* ligand-exchange pathway from SiH3N(CH3)2 + SiH2Cl2 to SiH3Cl + SiH2ClN(CH3)2 in the gas phase: ωB97X-D3(BJ) entropy of activation at 298 K and 1 bar (singlet pathway, from separated reactants) -197.6 J/(mol K), ΔZPE‡ (singlet, relative to separated reactants) 11.1 kJ/mol
* amorphous InGaZnO4 (a-InGaZnO4), Zn atom (bonded to 5 O; 3.16 Å from the defect) at interstitial H (charge -1; as H on metal; nearest metals Zn at 1.7 Å, Ga at 1.8 Å, Zn at 2.7 Å, Ga at 2.9 Å and Zn at 3.0 Å): LAK on r2SCAN geometries (remark: such values missed their lab check; a learned potential made the glass; usually not the lowest form at this charge) ⁶⁷Zn C_Q 27.7 MHz
* an isolated pair of neutral Rh and Lu atoms, lowest electronic state found, spin-unrestricted: scalar-relativistic LDA (remark: unlike r2SCAN's) number of unpaired electrons (n_α − n_β) at r = 0.8 Å 0.00
* clean (100) surface of silicon with p(2×2) ordering of buckled dimers, C atom (bonded to O and Mo; C-O 1.14 Å, C-Mo 2.07 Å; one of 3 alike) of intact adsorbed Mo(CO)6, surface coverage 0.85 nm⁻²: HSE06 ΔSCF on r2SCAN+rVV10 geometries (remark: not checked against measurements; at best metastable, as a reacted form is lower; less sure, as electrons probably drifted into a level that the hole pulls down) core-level C 1s binding-energy shift (relative to C bonded to O and Mo in gaseous hexacarbonylmolybdenum) -1.22 eV
* Al0.75Sc0.25N (wurtzite), Zr content 6.25% of cation sites, compensating cation vacancies 2.08% of cation sites, fully relaxed Al32Sc12Zr3N48 supercell, one special quasi-random structure: HSE06 open-circuit LA velocity along c, v_L^D 8.76 km/s
* ceria (CeO2) (Fm-3m), interstitial F, with chemical potentials relative to the elements of 0 eV for F: r2SCAN with HSE06 band edges (remark: a lower state may be missing; not checked against measurements) formation energy (charge -1, Fermi level at VBM) 0.47 eV, defect formation energy at mid-gap -1.35 eV
* a 5-atom Ta cluster on Cu(111), lowest form found, unreacted with the surface: r2SCAN+rVV10 (remark: this method missed its lab check; rests on an intact structure that is metastable against reacting with the surface) energy to split into supported clusters of 3 and 2 atoms 3.34 eV
* wurtzite-structure Ga0.75Sc0.25N with 4.17% of its cation sites occupied by Y, fully relaxed Ga34Sc12Y2N48 supercell, one special quasi-random structure: LDA (remark: not checked against measurements) unit-cell parameter a 3.267 Å, unit-cell dimension along the c axis 5.153 Å
* amorphous HfO2 with 6.7 OH per nm², reaction O-H* + HfCl4 → O-HfCl3* + HCl at a full inhibitor layer of hexanethiol (bound by HexSH + OH* → C6H13S* + H2O; 4.2 per nm²), 1.19 nm² cell, gas at 10 Pa: transition-state theory on r2SCAN+rVV10 (remark: not checked against measurements; from a constrained structure, not a true saddle; one patch of a glass that a learned potential made; the true top may be higher; with estimated vibrations) log10 of the pre-exponential factor for the reaction from the adsorbed state in s⁻¹ at 250 °C 13.1, lg(k/s⁻¹) for the reaction starting from the adsorbed state, 250 °C 2.4
* the aqueous half-reaction [RuO4] + H2O + H⁺ + e⁻ ⇌ [RuO3(OH)(H2O)]: PBE0-D3(BJ)/SMD//B3LYP-D4 with no outer waters (remark: the same calculation in ωB97M-V/SMD missed its lab check; the method's mean absolute error on like measurements is 0.38 V) E⁰ vs. standard hydrogen electrode 0.91 V
* nitrogen-on-oxygen substitutional defect in Ga2O3 (amorphous), O site originally coordinated by three Ga atoms at 1.82, 1.84 and 1.89 Å: DD-PBE0 (remark: a learned potential made the glass; not checked against measurements, and a related check on crystals missed; a single hole may be bound too weakly; one site in one model) (+/0) donor level below the conduction band 1.56 eV, (0/−) acceptor level below the conduction band 1.94 eV, (+/0) donor level above the valence band 3.18 eV, (0/−) acceptor level above the valence band 2.80 eV
* an O vacancy near the interface of Al2O3 on GaN(0001), 0.8 Å into the amorphous Al2O3 from interface 1, the Ga face, (0001), of GaN against Al2O3, at a site bonded to 2 Al + 1 Ga, Fermi level at the VBM of GaN, against O2 molecules: HSE06 (remark: one site in one model; a lower structure may be missing; not checked against measurements) ΔE_f, charge state +2 1.06 eV
* bare (110) face of tungsten, reaction [C2H5S]* + Hf(NMe2)4 → NMe2* + [C2H5S]Hf(NMe2)3 (Hf(NMe2)4 = tetrakis(dimethylamido)hafnium) at a full inhibitor layer of ethanethiol (bound by EtSH → C2H5S* + ½ H2; 6.1 per nm²), lateral cell area 1.48 nm², under 10 Pa of gas: transition-state theory on r2SCAN+rVV10 (remark: not checked against measurements; from a constrained structure, not a true saddle; with estimated vibrations) log10 of the pre-exponential factor for the reaction from the adsorbed state in s⁻¹ at 250 °C 8.5, lg(k/s⁻¹) for the reaction starting from the adsorbed state, 250 °C -36.5
* anatase TiO2 (I41/amd), Al on Ti's site next to a vacancy of O, charge +2, spin 1/2, about C1 symmetry, nucleus: O with 3 Ti at 1.93 to 1.99 Å, 2.71 Å from the atom with the most spin: HSE06 (remark: the defect's images may have set the spin's place) principal component of A(¹⁷O) with the smallest absolute value -2.26 MHz, oxygen-17 hyperfine interaction tensor eigenvalue with the middle absolute value -2.43 MHz, largest-magnitude principal value of the ¹⁷O hyperfine tensor -22.4 MHz, core spin-polarisation contribution to A_iso(¹⁷O) 5.57 MHz
* H interstitial near the nitrided SiO2/4H-SiC interface on the polar faces, SiO2/Si-face 4H-SiC(0001) after nitridation, within the amorphous SiO2 layer 3.5 Å from interface 1, q = +1: bound to 1 C, q = -1: bound to 1 Si: HSE06 (remark: one site in one model; one charge is only metastable; its depth differs with its charge; this method missed its lab check; includes rebonding) ΔQ between the relaxed geometries of charge states +1 and 0 4.9 amu^½ Å
* HfH adsorbed on HfN(100) exposing both Hf and N atoms: r2SCAN+rVV10//rev-vdW-DF2 (remark: the same calculation in rev-vdW-DF2 missed its lab check) formation energy referenced to solid hafnium and H2 gas 1.11 eV